First-principles data

We ran DFT (r2SCAN) on La2RhIr (Amm2) and found that its energy of formation is -0.8 eV/atom.

We ran DFT (PBE) on TiFe5Si2 (I4_1/amd) and found that its energy of formation is -0.5 eV/atom.

When KFeF4 (P2_1/c) is calculated with r2SCAN+rVV10, the energy of formation is -2.8 eV/atom.

When TiTa2O3 (P4/mmm) is calculated with DFT (PBE), the energy of formation is -2.2 eV/atom.

We ran DFT (r2SCAN) on Cs2Bi4S7 (C2/m) and found that its energy of formation is -0.7 eV/atom.

When LiLaSi (P63/mmc) is calculated with DFT (r2SCAN), the energy of formation is -0.6 eV/atom.

We ran r2SCAN+rVV10 on Ra2MgMoO6 (P-3m1) and found that its energy of formation is -2.7 eV/atom.

We ran DFT (r2SCAN) on VCrNi4Be2 (P4/mmm) and found that its energy of formation is -0.3 eV/atom.